| crystal | space group | functional | DOS within ~0.2 eV of EF [states/eV per atom] |
|---|---|---|---|
| Ga₃PAs₂ | I4/mmm, tetragonal | LDA | 0.510 |